| crystal | system | theory | remark | lg θ_eq for molecular adsorption at 400 °C, with no reactions considered |
|---|---|---|---|---|
| amorphous SiO2 with 4.1 OH per 100 Å² of surface | MoOCl4 adsorbed on a full inhibitor layer of butylphosphonic acid (bound by BuPO3H2 + OH* → PC4H10O3* + H2O; 3.4 per nm²), 1.45 nm² periodic slab, gas held at 10 Pa | transition-state theory on rev-vdW-DF2//r2SCAN+rVV10 | not checked against measurements; one patch of a glass that a learned potential made; the slab has a lower form; with estimated vibrations | -9.3 |